DFT results

MgZn4O5 (P3m1), interstitial H
functional: r2SCAN with HSE06 band edges
(+1/0) CTL above the VBM: 2.67 eV
(+1/0) CTL below the CBM: 0.05 eV

ordered In₀.₅Ga₁.₅O₃ (P1̄, triclinic), point defect Sn_In
functional: r2SCAN with HSE06 band edges
(+1/0) CTL above the VBM: 3.73 eV
(+1/0) CTL below the CBM: 0.03 eV

3C-SiC (F-43m), B on Si's site next to C on Si's site
functional: hybrid DFT (HSE06)
(+1/0) CTL above the VBM: 0.43 eV
(+1/0) CTL below the CBM: 1.79 eV
(0/-1) CTL above the VBM: 0.93 eV
(0/-1) CTL below the CBM: 1.30 eV

(101̄1)-oriented Ti₂ZnN surface (P6₃/mmc, hexagonal), terminated by half a layer of N over Zn
functional: DFT (r2SCAN)
work function φ: 3.8 eV